Simulation summary

Q: What does HSE06 hybrid DFT give for MnP-type molybdenum monoarsenide (space group Pnma, no. 62) (+4.5% [001]/[010] shear strain)?
A: The density of states within about 0.2 eV of the Fermi energy is 0.372 states/eV per atom, the strain energy is 7.958 meV/atom and the shearing stress (τ) is 3.285 GPa.

Q: What does r2SCAN meta-GGA give for Zr2Ta2C3 (space group C2/m, no. 12) (at p = 4.5 GPa)?
A: The longest Zr–X distance (X = first-shell neighbor) is 2.349 Å and the relative change in volume ΔV/V0 is -1.971 %.